We ran HSE06 hybrid DFT on interstitial Ag in monoclinic HfO2 (space group P21/c) (net spin 0 μB at charge +3 and 1 μB at charge +2) (remark: the host also self-traps holes; such barriers missed their lab check, and real ones can be far lower) and found that its classical h⁺ capture barrier (CCD curve crossing, q$_{initial}$ = +2) is 0.00 eV and its Marcus hole-capture barrier, q = +2 is 0.00 eV. When Bi incorporated on the Si sublattice in β-silicon nitride (space group P6$_{3}$/m, hexagonal) (overall spin moment 1 μB when the defect charge is 0, 0 μB when it is -1, metastable arrangement when it is -1) is calculated with HSE06 hybrid DFT (remark: one charge is never the lowest (negative U); such barriers missed their lab check, and real ones can be far lower), the classical h⁺ capture barrier (CCD curve crossing, q$_{initial}$ = -1) is 1.45 eV and the Marcus hole-capture barrier, q = -1 is 0.91 eV.